{"compound": "Ca2La2Ir", "space_group": "P2/m", "system": "silver at the iridium position (Ag_Ir), 1 in 6", "method": "optB88-vdW", "remark": "doubtful: it includes the strain energy of another functional's geometry", "substitution energy E_sub [eV]": 1.72}
{"compound": "VCr3 (001)", "space_group": "Cmcm", "system": "6.0 Å film", "method": "r2SCAN", "density of states N(E) averaged over approximately E_F ± 0.2 eV [states/eV per atom]": 1.198}